Ba2HgAuAs2 (P-6m2); HSE06 hybrid DFT; bulk elastic modulus 43 GPa
ScInAl2N4 (P-4m2), at 7.5 GPa; SevenNet-0 (machine-learned potential) (remark: without LO-TO splitting); highest Γ-point phonon frequency 734 cm^-1
δ-Ni$_2$Al$_3$, -1% uniaxial strain parallel to [11$\bar{2}$0]; r2SCAN meta-GGA; average DOS within approximately ±0.2 eV of the Fermi level 0.233 states/eV per atom; ΔE vs. the undeformed cell 0.985 meV per atom; uniaxial stress (tension positive) -2.360 GPa
Zn$_2$La$_4$SrBaO$_{10}$ (#97); r2SCAN+D3(BJ)-ATM; minimum optical phonon frequency ω$_{min}$ at the Γ point (imaginary modes negative) 52.97 cm^-1; orientationally averaged electronic relative permittivity ε$_r$,∞ 4.407; long-wavelength index of refraction (isotropic average) 2.099; Δn (n$_e$ − n$_o$) -0.038
NOBrF$_4$ (#108), at 3 GPa; HSE06+D3 (remark: without LO-TO splitting); highest Γ-point phonon frequency 2470 cm^-1
monoclinic wolframite-type WCuO$_4$ (#13), (010) plane strained biaxially by +3%; HSE06 hybrid DFT (remark: not the ground state); unit-cell parameter a 4.874 Å
NiVBaP$_2$ (#119); r2SCAN meta-GGA; calculated energy gap 0.00 eV
ZrReSi (P-62m); DFT-LDA; formation energy per atom -0.83 eV per atom